formula & symmetry & case & theory & remark & result \\
\hline
CrB-type ScSi & Cmcm & Ir substituting for Si, 1 in 14 & r2SCAN+D3(BJ)-ATM & - & density of states within about 0.4 eV of the Fermi level 0.540 states/eV per atom \\
CuIrNiS$_4$ & Imma & - & r2SCAN meta-GGA & - & density of states within about 0.4 eV of the Fermi level 0.462 states/eV per atom \\
AuPt$_2$Zn$_7$ & P3m1 & - & optB88-vdW & - & density of states within about 0.4 eV of the Fermi level 0.303 states/eV per atom \\
Y2Ir3GaSi4 & P-4m2 & - & r2SCAN-L & - & density of states within about 0.4 eV of the Fermi level 0.468 states/eV per atom \\
RhRu$_2$ & P$\bar{3}$m1 & neutral Ru-on-Rh antisite (RuRh), 54-atom supercell & HSE06 hybrid DFT & - & density of states within about 0.4 eV of the Fermi level 0.793 states/eV per atom \\
CoRhSnTi & F$\bar{4}$3m & Zn on the Sn site (ZnSn), substitution level 1/8 & r2SCAN meta-GGA & not the ground state & density of states within about 0.4 eV of the Fermi level 0.286 states/eV per atom; spin polarisation near the Fermi level 82.73 %; net spin moment of the cell 14 μB; largest spin moment on one atom 1.586 μB \\
BiScSe & P4/nmm & - & DFT-LDA & - & density of states within about 0.4 eV of the Fermi level 0.537 states/eV per atom \\
AgLi$_6$Ni$_2$ & C2/m & - & N12 & - & density of states within about 0.4 eV of the Fermi level 0.379 states/eV per atom \\
Al$_2$C$_2$Ti$_3$V & P$\bar{3}$m1 & P on the C site (P$_{C}$) (site 3 of 3), doped with 8.33% phosphorus & DFT (PBEsol) & - & density of states within about 0.4 eV of the Fermi level 0.485 states/eV per atom \\
AlCrMn & I4mm & Nb on the Cr site (NbCr), substitution level 1/9 & r2SCAN+rVV10 & - & density of states within about 0.4 eV of the Fermi level 0.587 states/eV per atom \\
Sr2Pt4Al3Si & C222 & neutral Si-on-Al antisite (4-fold site), 30-atom cell & DFT (PBEsol) & - & density of states within about 0.4 eV of the Fermi level 0.505 states/eV per atom \\
Ge$_8$Mo$_2$RuTa & Pm & neutral Ge vacancy (VGe) (site 4 of 8), 24-atom supercell & r2SCAN+rVV10 & - & density of states within about 0.4 eV of the Fermi level 0.391 states/eV per atom \\
ScTiNi4Ga2 & P-6m2 & neutral Sc vacancy, 32-atom cell & SCAN+rVV10 & - & density of states within about 0.4 eV of the Fermi level 0.676 states/eV per atom \\
CaZnSi & P63/mmc & - & r2SCAN+D3(BJ) & - & density of states within about 0.4 eV of the Fermi level 0.230 states/eV per atom \\
Ag$_3$Ca$_3$Ga & P$\bar{1}$ & Al on the Ga site (AlGa), substitution level 1/4 & DFT (PBEsol) & - & density of states within about 0.4 eV of the Fermi level 0.585 states/eV per atom \\
Al$_4$Ge$_2$Mg$_2$Rh & C2/m & In on the Al site (InAl), substitution level 1/16 & HSE06 hybrid DFT & - & density of states within about 0.4 eV of the Fermi level 0.183 states/eV per atom \\